PtCs2F2Br2 [Pmm2] by DFT (PBEsol) (remark: doubtful) → hole effective mass (harmonic mean over directions) 5.380 m_0
K2SrGeCl6 [R3] by MACE-MPA-0 (machine-learned potential) → bulk modulus 22 GPa
hafnium chromium nitride Hf2CrN [Immm] by MN15-L → total magnetic moment per atom 0.58 μB/atom
BiNbO4 [P2/c], on the lattice of InNbO4 by DFT-LDA → theoretical band-gap energy 1.98 eV; vs observed: unstrained BiNbO4 (phase not stated): band gap 3.5 eV
Ag3InGa2O6 [C2/m] by OFR2 → E_form -1.27 eV per atom
Ni-Au-Ga compound Ni2AuGa [Fm-3m] by DFT-LDA → electronic density of states near the Fermi level (within about 0.2 eV) 0.560 states/eV per atom, ⟨v_F⟩ 5.580 10⁵ m/s
B2NP [P-4m2], biaxially strained by -1.5% in the (110) plane by PBEsol+D3(BJ) → theoretical band-gap energy 0.97 eV
cubic YOH [F-43m] by SG4 → mean clamped-ion dielectric constant 4.909, long-wavelength index of refraction (isotropic average) 2.216, birefringence n_∥ − n_⊥ relative to the optic axis 0.000
GeSbTe3 [R-3] by optB88-vdW → average volume per atom 33.3 Å³/atom
AlAgGeSeS3 [P1] by r2SCAN+D3(BJ) (remark: doubtful: it includes the strain energy of another functional's geometry) → AgAlGeSe4–AgAlGeS4 mixing energy (I-4 endmembers as reference) 2.908 meV per atom
MoSiGe [P3212], +1.5% biaxial (0001) strain at constant perpendicular cell length by HSE06 hybrid DFT → lowest ω_opt(Γ) (< 0 if imaginary) 152.6 cm-1
FeMn2C6As6 [P-31m] by r2SCAN meta-GGA (remark: without LO-TO splitting) → maximum zone-center phonon frequency (no LO-TO splitting) 1124 cm-1
calcium arsenide CaAs2 [C2/m] by SevenNet-0 (machine-learned potential) → lowest ω_opt(Γ) (< 0 if imaginary) 36.33 cm-1
Ba-Cu-Zn-Al compound BaCuZnAl [R3m] by PET-MAD-S 1.6 (machine-learned potential) → G_VRH 23.95 GPa, E_Hill 61.65 GPa, elastic modulus C11 107.1 GPa, elastic modulus C12 35.09 GPa, elastic modulus C13 21.68 GPa, elastic modulus C33 73.72 GPa
Ta-Nb-Co-Al compound TaNbCo6Al4 [I4/mmm] by HSE06 hybrid DFT → average volume per atom 12.0 Å³/atom
Hf3LiAl2 [P4/mmm] by vdW-DF3-opt1 → bulk modulus 74 GPa